Computed values

We ran transition-state theory on optB88-vdW//r2SCAN+rVV10 (no better than guessing on published processes) on the initial uptake of MoCl5 after the inhibitor butylphosphonic acid (100 Pa; a full layer wherever it stays) on Si(100)-(2×1):H with one H per dimer atom versus amorphous SiO<sub>2</sub> with 4.1 OH nm⁻² (10 Pa precursor partial pressure) (remark: r2SCAN+rVV10 missed its lab check on sticking probabilities; first steps on ideal surfaces, not a film's selectivity; one patch of a glass that a learned potential made; the slab has a lower form; this approach missed its lab check on selectivity; uptake on SiO2 is rough) and found that its log10 of the ratio of the uptake rate on H-terminated Si to that on SiO<sub>2</sub> at 250 °C is -19.1, its log10 of the ratio of the uptake rate on H-terminated Si to that on SiO<sub>2</sub> at 400 °C is -14.8 and its log10 of the ratio of the uptake rate on H-terminated Si to that on SiO<sub>2</sub> at 550 °C is -12.0.